At the r²SCAN on r²SCAN+rVV10 geometries level, intact adsorbed SiMe3(NEt2) on a-SiO₂ functionalized with OH at 4.1 groups/nm² (adsorbate coverage of 0.69 per nm²) (remark: one small patch, and a learned potential made the glass; the surface is metastable, as it has a lower form; at best metastable, as a reacted form is lower) shows a change in vacuum level on adsorption (after minus before) of -0.64 eV.

At the r²SCAN on r²SCAN+rVV10 geometries level, the adsorbed product of the step O-H* + (O)2Hf(NEtMe)2* → (O)3Hf(NEtMe)* + HNEtMe (earlier: Hf(NEtMe)4 binds at O-H and loses NEtMe as HNEtMe, then the grafted group loses NEtMe as HNEtMe to another O-H) on hydroxylated (1̄11) surface of monoclinic HfO₂ with 2.3 terminal and 2.3 bridging OH groups per nm² (adsorbate coverage of 0.76 per nm²) (remark: the product may have lower forms) shows a change in vacuum level on adsorption (after minus before) of -0.39 eV.

At the r²SCAN on r²SCAN+rVV10 geometries level, the adsorbed product of the step N-SiH(NMe2)2* + NH3 → N-SiH(NH2)(NMe2)* + HNMe2 (earlier: SiH(NMe2)3 binds at N-H and loses NMe2 as HNMe2) on (0001) face of beta-Si₃N₄ bearing 6.0 NH₂ and 6.0 NH species per square nanometre (adsorbate coverage of 0.67 per nm²) (remark: the product may have lower forms) shows a change in vacuum level on adsorption (after minus before) of 0.17 eV.

At the r²SCAN on r²SCAN+rVV10 geometries level, the adsorbed product of the step Si-H* + Si(OEt)4 → Si-Si(OEt)3* + EtOH on Si(100)-(2×1), with one H on each dimer atom (coverage 0.85 per nm²) (remark: the product may have lower forms) shows a change in vacuum level on adsorption (after minus before) of -0.40 eV.

According to r²SCAN on r²SCAN+rVV10 geometries, intact adsorbed octafluorocyclobutane on bare α-Al2O3(0001) (coverage 0.73 per nm²) has a change in vacuum level on adsorption (after minus before) of -0.41 eV.

At the r²SCAN on r²SCAN+rVV10 geometries level, intact adsorbed ZrCl4 on AlN(0001) with NH₃ adsorbed on a quarter of the first-layer Al atoms and NH₂ on all the others (adsorbate coverage of 1.00 per nm²) (remark: the slab has an unscreened polarization field) shows a change in vacuum level on adsorption (after minus before) of 2.81 eV.

According to r²SCAN on r²SCAN+rVV10 geometries, intact adsorbed PH3 on bare a-InGaZnO₄ (adsorbate coverage of 0.86 per nm²) (remark: one small patch, and a learned potential made the glass) has a change in vacuum level on adsorption (after minus before) of -0.93 eV.

At the r²SCAN on r²SCAN+rVV10 geometries level, intact adsorbed SiF4 on bare MgO(100) surface (adsorbate coverage of 0.71 per nm²) shows a change in vacuum level on adsorption (after minus before) of 0.53 eV.

At the r²SCAN on r²SCAN+rVV10 geometries level, the adsorbed product of the step O-H* + SiMe3(NMe2) → O-SiMe3* + HNMe2 on hydroxylated anatase TiO2(001), with 4.7 terminal OH per nm² (coverage 0.78 per nm²) (remark: the real surface's full reconstruction is left out; the product may have lower forms) shows a change in vacuum level on adsorption (after minus before) of -0.25 eV.

At the r²SCAN on r²SCAN+rVV10 geometries level, the adsorbed product of the step O-H* + Hf(NMe2)4 → O-Hf(NMe2)3* + HNMe2 on hydroxylated wurtzite ZnO(0001) (5.6 bridging OH/nm²) (adsorbate coverage of 0.92 per nm²) (remark: the slab has an unscreened polarization field; the product may have lower forms) shows a change in vacuum level on adsorption (after minus before) of 0.96 eV.

According to r²SCAN on r²SCAN+rVV10 geometries, reacted BCl3 (split into BCl2 (on Ge) and Cl (on Ge)) on p(2×2) asymmetric-dimer reconstruction of clean Ge(100) (adsorbate coverage of 0.78 per nm²) (remark: other products may be lower) has a change in vacuum level on adsorption (after minus before) of 0.30 eV.